Computed values

PBEsol predicts that a neutral Ge antisite on the Rh site (GeRh) in tetragonal BaPdRhGe2 (I-4m2, tetragonal) (25-atom host supercell, chemical potentials taken from the elemental phases) has a formation enthalpy of 1.26 eV. optB88-vdW gives Ti substituting for Sc (next to 3 As, 3 Ga and 2 Sc) in Sc10Ga3As3 (P-62m) (10% Ti) (remark: doubtful: the average over energy may be far from the value at the Fermi level itself, and can even change the other way) an average DOS within approximately ±0.4 eV of the Fermi level of 0.842 states/eV per atom. r2SCAN gives Bi substituting for Ta (BiTa) (site 1 of 3) in monoclinic Hf3Ta4NbC8 (P2/m, monoclinic) (1 out of 8) an average DOS within approximately ±0.4 eV of the Fermi level of 0.233 states/eV per atom. r2SCAN gives rhombohedral Ta3Mo4(0001) surface (R-3m, rhombohedral) (t_film = 19.5 Å) a surface energy of 3.68 J/m^2. r2SCAN gives Ge substituting for Hg (GeHg) in montroydite (mercuric oxide) (1 out of 16) (remark: doubtful: it includes the strain energy of another functional's geometry) a substitution energy E_sub of -1.65 eV. HSE06 gives monoclinic ZrTiTe3(010) surface (P2_1/m, monoclinic) (t_film = 7.6 Å) an ionisation energy of 4.84 eV. PBEsol gives tetragonal Sc2Rh5B2Si (P4/mbm, tetragonal) an average DOS within approximately ±0.4 eV of the Fermi level of 0.271 states/eV per atom. LDA predicts that Sc substituting for Mg (4-fold site) in Mg2SiO4 (Cmc21) (1 in 12) (remark: doubtful: it includes the strain energy of another functional's geometry) has a substitution energy E_sub of 0.76 eV.